Calculated properties

Zn2SeCl2 [I-4m2] by DD-RSH-CAM with spin-orbit coupling -> theoretical difference between the lowest direct and fundamental band gaps (E_dir − E_g) in DD-RSH-CAM 0.00 eV
CdGaAlTe4 [I-4] by DD-RSH-CAM with spin-orbit coupling -> theoretical difference between the lowest direct and fundamental band gaps (E_dir − E_g) in DD-RSH-CAM 0.18 eV
InSCl [Pmmn] by DD-RSH-CAM with spin-orbit coupling -> theoretical difference between the lowest direct and fundamental band gaps (E_dir − E_g) in DD-RSH-CAM 0.00 eV
LiInSnTe4 [I-4] by DD-RSH-CAM with spin-orbit coupling -> theoretical difference between the lowest direct and fundamental band gaps (E_dir − E_g) in DD-RSH-CAM 0.28 eV